First-principles data

Task: estimate the GGA-PBEsol result for AlB2-type BaGa2 (P6/mmm).
Answer: computed bandgap energy 0.00 eV

Task: estimate the SCAN+rVV10 result for NiCuAl2 (P4/mmm, #123).
Answer: average DOS within approximately ±0.2 eV of the Fermi level 0.226 states/eV per atom and ⟨v_F⟩ 9.311 10⁵ m/s

Q: What does GGA-PBEsol give for Cr substituting for Cu (4-fold site) in Ba2Cu3O5 (C2/m) (1 in 15)?
A: The average DOS within approximately ±0.4 eV of the Fermi level is 0.379 states/eV per atom, the spin polarization P close to the Fermi level is 12.79 %, the net spin magnetic moment per cell is 2.715 Bohr magnetons and the maximum local spin moment is 1.856 Bohr magnetons.

Q: What does PBEsol+D3 give for ordered Rb0.5Li0.5Br(100) (Immm, #71) (10.7 Å slab) (remark: doubtful: it includes the strain energy of another functional's geometry)?
A: The surface formation energy is 0.34 J/m2.

Q: What does r²SCAN give for S substituting for As (site 2 of 2) in In4As3Sb (Pmm2) (1 in 12) (remark: doubtful)?
A: The ΔE_sub is -0.26 eV.

Task: estimate the GGA-PBEsol result for a (100) film of Ag3Sn (about 9 Å thick ({11-20} on the underlying hexagonal axes), with Pd for the outermost Ag).
Answer: computed bandgap energy 0.00 eV

Task: estimate the GGA-PBEsol result for a (10-10)-oriented film of CoSn (thickness ≈ 10 Å, Si substituted for the outermost Sn).
Answer: total magnetic moment per atom 0.12 μB/atom

Q: What does GGA-PBEsol give for a (101)-oriented film of Sc2O (thickness ≈ 12 Å, La substituted for the outermost Sc)?
A: The E_vac − E_F is 2.48 eV.